Computed values

a-InGaZnO4 (low density, 4.75 g/cc), random atom, no defects introduced | LAK ΔSCF on r2SCAN geometries (remark: not checked against measurements; a learned potential made the glass) | Ga 2p ⟨ΔEb⟩ over 16 sites (zero at the mean Ga binding energy of the film without defects): -0.18 eV | Ga 2p core-level binding energy shift relative to the Ga average in the defect-free film (minimum over 16 sites): -0.67 eV | highest of 16 site-resolved gallium 2p binding-energy shifts, with the gallium mean in the defect-free film taken as zero: 0.33 eV | 1σ spread of the Ga 2p core-level binding-energy shift over 16 sites: 0.27 eV | In 3d ⟨ΔEb⟩ over 16 sites (zero at the mean In binding energy of the film without defects): -0.10 eV | In 3d core-level binding energy shift relative to the In average in the defect-free film (minimum over 16 sites): -0.51 eV